Computed values

compound  system  theory  remark  QCC C_Q for Zn-67 [MHz]
low-density non-crystalline InGaZnO4 (mass density 5.24 g/cm³)  Zn atom (bonded to 4 O at 1.91 to 2.04 Å), pristine, quenched model 1  HSE06 on r2SCAN geometries  such values missed their lab check; a learned potential made the glass  36.4